compound	symmetry	functional	result
Ti3NbAl2C2	P3m1	DFT-r2SCAN	cell volume per atom 14.0 Å³ per atom
AuGaZr2	P4/mmm, tetragonal	DFT-PBEsol	lowest q = 0 optical phonon frequency ν_opt (minus sign if imaginary) 93.74 cm-1; phonon-limited in-plane resistivity ρab at 300 K 23.40 micro-ohm cm; phonon-induced electrical resistivity in the c direction at 300 K 49.02 micro-ohm cm; λe-ph 0.612; electronic MFP λe (T = 300 K) 4.431 nm